{"compound": "low-density a-InGaZnO4 (ρ = 4.75 g/cm³)", "system": "O atom (bonded to 1 In and 3 Zn; 3.70 Å from the defect) at an O vacancy (charge 0; the missing O was bonded to 2 Ga and 1 Zn; nearest metals Ga at 2.1 Å, Ga at 2.4 Å, Zn at 2.6 Å, In at 3.6 Å and In at 3.6 Å)", "method": "LAK on r2SCAN geometries", "remark": "such values missed their lab check; a learned potential made the glass", "quadrupole coupling C_Q of ¹⁷O [MHz]": 3.41}